Simulation summary

- gas-phase dissociative ionization e⁻ + BEtCl2 → BCl2 + C2H5⁺ + 2 e⁻: PBE0-D3(BJ)//ωB97X-D3(BJ) (remark: not checked against measurements) thermodynamic threshold energy at 0 K 12.41 eV
- the gas-phase dissociative ionization e⁻ + GaHI → GaH⁺ + I + 2 e⁻: CCSD(T)//ωB97X-D3(BJ) (remark: not checked against measurements) thermodynamic threshold energy at 0 K 10.10 eV
- loss of F⁻ from TiF3(NH3) on gas-phase electron attachment to leave neutral TiF2(NH3): r²SCAN-D4//ωB97X-D3(BJ) (remark: not checked against measurements) thermodynamic threshold energy at 0 K 2.84 eV
- gas-phase dissociative ionization e⁻ + Ga(OEt) → Ga⁺ + OEt + 2 e⁻: B2GP-PLYP-D3(BJ)//ωB97X-D3(BJ) (remark: not checked against measurements; a structure keeps a stray imaginary mode) thermodynamic threshold energy at 0 K 10.09 eV
- gas-phase dissociative electron attachment e⁻ + nBuOH → CH2CH2OH⁻ + C2H5, parent molecule: 1-butanol: r²SCAN-D4//ωB97X-D3(BJ) (remark: not checked against measurements) thermodynamic threshold energy at 0 K 2.87 eV
- the gas-phase dissociative electron attachment e⁻ + GaMe2(OMe) → GaMe2⁻ + OCH3: B2GP-PLYP-D3(BJ)//ωB97X-D3(BJ) (remark: not checked against measurements) thermodynamic threshold energy at 0 K 3.19 eV
- loss of Cl⁻ from CH2ClI on gas-phase electron attachment to leave neutral CH2I: r²SCAN-D4//ωB97X-D3(BJ) (remark: not checked against measurements) thermodynamic threshold energy at 0 K -0.37 eV
- gas-phase ion-pair formation e⁻ + SnMe(OMe)2 → SnMe(OMe)⁻ + OCH3⁺ (rearranged) + e⁻: B2GP-PLYP-D3(BJ)//ωB97X-D3(BJ) (remark: not checked against measurements) thermodynamic threshold energy at 0 K 8.34 eV
- gas-phase dissociative electron attachment e⁻ + GeH2(NMe3) → GeH(NMe3) + H⁻: CCSD(T)//ωB97X-D3(BJ) (remark: not checked against measurements) thermodynamic threshold energy at 0 K 2.33 eV
- gas-phase dissociative electron attachment e⁻ + InH(OMe) → In(OMe) + H⁻: r²SCAN-D4//ωB97X-D3(BJ) (remark: not checked against measurements) thermodynamic threshold energy at 0 K 0.33 eV
- gas-phase dissociative ionization e⁻ + Sn(allyl)Cl3 → SnCl3 + allyl⁺ + 2 e⁻: r²SCAN-D4//ωB97X-D3(BJ) (remark: not checked against measurements) thermodynamic threshold energy at 0 K 10.19 eV
- gas-phase dissociative electron attachment e⁻ + InMe(acac) → In(acac)⁻ + CH3, acac: acetylacetonato: PBE0-D3(BJ)//ωB97X-D3(BJ) (remark: not checked against measurements) thermodynamic threshold energy at 0 K 0.65 eV